{"formula": "YCo2Zn10", "sg": "C2/m, No. 12", "case": "neutral zinc-on-cobalt antisite (ZnCo), 26-atom cell, chemical potentials of the pure elements", "xc": "DFT (PBEsol)", "remark": "doubtful: it relaxed to a cell whose proportions differ from the given one's by over 8%", "energy of formation [eV]": -0.18}
{"formula": "Ga3Al2NP4", "sg": "Cm, No. 8", "xc": "r2SCAN meta-GGA", "formation energy per atom [eV per atom]": -0.56}
{"formula": "(100) TiTa2NbC4 surface", "sg": "I-4m2, No. 119", "case": "11.0 Å thick", "xc": "r2SCAN+SOC", "computed band gap [eV]": 0.00}
{"formula": "Sr5Ca", "sg": "P-62m", "xc": "r2SCAN meta-GGA", "bulk modulus B0 [GPa]": 13}
{"formula": "Ti4Co3Pd", "sg": "R-3m, No. 166", "xc": "DFT (PBEsol)", "lowest optical-branch frequency at the BZ center (negative for an imaginary mode) [1/cm]": 55.07}
{"formula": "BaSr2Mg2In2", "sg": "R-3m, No. 166", "xc": "DFT (PBEsol)", "D(E) averaged from about 0.2 eV below to about 0.2 eV above EF [states/eV per atom]": 0.673, "polycrystalline shear modulus in the Voigt-Reuss-Hill approximation [GPa]": 16.51, "E_VRH [GPa]": 40.04, "elastic stiffness coefficient c11 [GPa]": 59.01, "elastic stiffness coefficient c12 [GPa]": 17.02, "elastic stiffness coefficient c13 [GPa]": 14.36}
{"formula": "WMoSeTe3", "case": "S substituting for Te (site 1 of 3) in a sheet, 1 in 18", "xc": "TM", "remark": "doubtful: it includes the strain energy of another functional's geometry", "substitution energy [eV]": -1.09}
{"formula": "Pt2Pd6AsP", "sg": "Cm, No. 8", "xc": "HSE06 hybrid DFT", "D(E) averaged from about 0.4 eV below to about 0.4 eV above EF [states/eV per atom]": 0.313}
{"formula": "ZrTi3Nb3", "case": "thin (001)-oriented layer, thickness ≈ 15 Å, indices referred to the ordered cell, Sc substituted for the outermost Zr", "xc": "DFT (PBEsol)", "work function Φ [eV]": 3.23}
{"formula": "ScWCr4", "sg": "F-43m, No. 216", "case": "molybdenum replacing tungsten (MoW), 12.5% Mo-doped", "xc": "DFT (PBEsol)", "D(E) averaged from about 0.4 eV below to about 0.4 eV above EF [states/eV per atom]": 0.730}
{"formula": "CsKCd2Sb2", "sg": "P-3m1, No. 164", "xc": "PET-MAD-S 1.6 (machine-learned potential)", "formation energy per atom [eV per atom]": -0.54}
{"formula": "(10-10) In2Se surface", "sg": "P-3m1, No. 164", "case": "10.5 Å thick", "xc": "rMS-RPBEl", "computed band gap [eV]": 0.00}
{"formula": "Zr4SeS3", "sg": "C2, No. 5", "xc": "SevenNet-0+D3(BJ) (machine-learned potential)", "speed of sound (shear waves, polycrystal) [km s⁻¹]": 2.837, "Debye characteristic temperature from elastic data [K]": 360.7}
{"formula": "FrLuSe2", "case": "thin (11-20)-oriented layer, thickness ≈ 8 Å, indices referred to the ordered cell, Tl substituted for the outermost Fr", "xc": "DFT (PBEsol)", "average nearest-neighbour interatomic distance [Å]": 2.856, "distance between the outermost atomic planes [Å]": 6.369, "distance from a substituted site to the nearest host atom in the film [Å]": 3.348}
{"formula": "Co8Al", "sg": "I4/mmm, No. 139", "xc": "r2SCAN meta-GGA", "a [Å]": 7.509, "c-axis length [Å]": 3.539, "theoretical density [g/cm3]": 8.294, "average nearest-neighbour interatomic distance [Å]": 2.437, "shortest interatomic distance [Å]": 2.418}
{"formula": "SrCa3Zn8", "sg": "Cm, No. 8", "case": "neutral zinc vacancy (VZn) (site 2 of 4), periodic cell with 36 atoms", "xc": "DFT (PBEsol)", "D(E) averaged from about 0.4 eV below to about 0.4 eV above EF [states/eV per atom]": 0.549}